Computed values

Q: What does PBEsol give for CuZnSi₂O₆ (P3m1)?
A: The reflectance at 589 nm is 13.31 %, the n at 589 nm is 1.904, the absorption index k at 589 nm is 0.594, the n at 193 nm is 1.892 and the absorption index k at 193 nm is 0.463.

Task: estimate the rigid-ion Morse (force field) result for MnAl₂GeO₆ (R3).
Answer: C44 80.23 GPa, Hill-averaged Poisson ratio 0.296, longitudinal acoustic velocity (polycrystalline average) 8.341 km s⁻¹, transverse sound velocity vt of the polycrystalline aggregate 4.492 km s⁻¹ and elastic Debye temperature θD 708.5 K

Task: estimate the PBEsol result for CaIrCoSi₂ (C2).
Answer: density of states within about 0.4 eV of the Fermi energy 0.428 states/eV per atom and ΔE relative to the I4̄m2 configuration -0.265 meV/atom

Q: What does r2SCAN give for Cr₈Sn (I4/mmm) (at the lattice parameters of Fe₈Sn)?
A: The density of states within about 0.2 eV of the Fermi energy is 1.188 states/eV per atom.

Task: estimate the PBEsol result for Mg₃HgZn₃S₇ (R3m).
Answer: hole effective mass (harmonic mean over directions) 0.508 m_e

Q: What does WC give for Au3NbSeTe3 (R3m)?
A: The conduction-band effective mass is 0.51 m_e.

Task: estimate the PBEsol result for MoTi4N5 (I4/mmm).
Answer: C33 666.2 GPa, C44 119.0 GPa, Hill-averaged Poisson ratio 0.272, longitudinal acoustic velocity (polycrystalline average) 9.242 km s⁻¹, transverse sound velocity vt of the polycrystalline aggregate 5.173 km s⁻¹ and elastic Debye temperature θD 812.1 K

Q: What does r2SCAN give for Mn2FeNi6 (C2/m)?
A: The crystallographic density Dx is 8.346 g cm⁻³, the avg. NN distance rNN is 2.443 Å, the unit-cell edge length a is 7.730 Å, the b-axis lattice constant is 3.679 Å, the lattice parameter c is 7.478 Å and the lattice parameter β (conventional cell) is 104.3 °.